Simulation summary

Fd-3m diamond containing 1.4×10²¹ cm⁻³ of substitutional As (0.781% of all C sites), regularly spaced neutral dopants, constrained to the pristine r2SCAN cell, no SO coupling; HSE06 on r2SCAN geometries (remark: this method missed its lab check); theoretical band gap change of the undoped host at the same electron concentration in a jellium background: -0.038 eV; electron effective mass from the plasma frequency (undoped host in jellium, same n): 0.399 m₀; unscreened plasma energy Ep of the undoped host with an equal conduction-electron density on a uniform positive background: 2.19 eV
BAs (F-43m) with C on 1.56% of the As sites (5.7×10²⁰ cm⁻³), periodic array of neutral dopants, at the undoped r2SCAN lattice, no spin-orbit coupling; LAK on r2SCAN geometries (remark: the same calculation in HSE06 missed its lab check); theoretical change in Eg on adding as many holes to the undoped host in jellium: 0.009 eV; optical effective mass for the same hole doping modelled by a uniform neutralising background instead of dopants: 0.338 m₀; unscreened plasma energy of the undoped host at the same hole concentration with a jellium background: 1.53 eV
P63mc phase of ZnO incorporating 2.6×10²¹ As atoms per cm³ in place of 6.25% of its Zn atoms, periodic array of neutral dopants, undoped r2SCAN lattice, site symmetry m, no SOC; LAK on r2SCAN geometries (remark: the same calculation in HSE06 missed its lab check); theoretical band gap change of the undoped host at the same electron concentration in a jellium background: -0.026 eV; optical gap widening in a charged cell of the undoped host with as many extra electrons and a uniform positive background: 1.948 eV; electron effective mass from the plasma frequency (undoped host in jellium, same n): 0.579 m₀; unscreened plasma energy Ep of the undoped host with an equal conduction-electron density on a uniform positive background: 2.51 eV
Zn2SnO4 (P4122) with 12.5% Sb substitution for Sn (1.5×10²¹ cm⁻³), regularly spaced neutral dopants, constrained to the pristine r2SCAN cell, no SO coupling; r²SCAN (remark: the same calculation in HSE06 missed its lab check); theoretical band gap change of the undoped host at the same electron concentration in a jellium background: -0.021 eV; optical gap widening in a charged cell of the undoped host with as many extra electrons and a uniform positive background: 1.362 eV; electron effective mass from the plasma frequency (undoped host in jellium, same n): 0.469 m₀; unscreened plasma energy Ep of the undoped host with an equal conduction-electron density on a uniform positive background: 2.13 eV
AlAs (F-43m) with Ge on 3.12% of the As sites (6.8×10²⁰ cm⁻³), periodic array of neutral dopants, at the undoped r2SCAN lattice, no spin-orbit coupling; HSE06 on r2SCAN geometries (remark: this method missed its lab check); theoretical change in Eg on adding as many holes to the undoped host in jellium: 0.004 eV; optical effective mass for the same hole doping modelled by a uniform neutralising background instead of dopants: 0.529 m₀; unscreened plasma energy of the undoped host at the same hole concentration with a jellium background: 1.33 eV
Si-doped AlAs (F-43m, 6.25% of Al sites substituted, 1.4×10²¹ cm⁻³), regularly spaced neutral dopants, constrained to the pristine r2SCAN cell, no SO coupling; LAK on r2SCAN geometries (remark: the same calculation in HSE06 missed its lab check); theoretical band gap change of the undoped host at the same electron concentration in a jellium background: -0.010 eV; electron effective mass from the plasma frequency (undoped host in jellium, same n): 0.461 m₀; unscreened plasma energy Ep of the undoped host with an equal conduction-electron density on a uniform positive background: 2.02 eV
Sb-doped InGaZnO4 (R3m, 4% of Zn sites, 4.9×10²⁰ cm⁻³), layered Ga/Zn ordering, periodically repeated neutral impurities of Cs symmetry, r2SCAN lattice of the pure host crystal, spin-orbit coupling not included; TASK on r2SCAN geometries (remark: the same calculation in HSE06 missed its lab check); theoretical band gap change of the undoped host at the same electron concentration in a jellium background: -0.011 eV; optical gap widening in a charged cell of the undoped host with as many extra electrons and a uniform positive background: 0.714 eV; electron effective mass from the plasma frequency (undoped host in jellium, same n): 0.367 m₀; unscreened plasma energy Ep of the undoped host with an equal conduction-electron density on a uniform positive background: 1.36 eV